{"compound": "amorphous hydrogenated carbon (a-C:H) containing 36 at.% hydrogen (C₉₆H₅₄ model)", "system": "reaction C=C + HCl → C(Cl)-CH of one molecule with one C=C bond, at one 1.34 Å bond picked for a low transition state, with the attacked C bonded to 3 C, and the double bond's other C to 1 H and 2 C at angles of 110° and 126° to the bond, at the transition state", "method": "r2SCAN+rVV10", "remark": "the glass is a bond-switching model", "Bader charge of the attacked C [e]": -0.08, "Bader charge of the double bond's other C [e]": -0.08, "Bader charge of the molecule's Cl [e]": -0.71, "Bader charge of the transferred H [e]": 0.26}